Calculated properties

At the AM05 level, WCo2 (space group Fd-3m) (spins ferromagnetic) shows a magnetic moment of 0.00 μB per atom.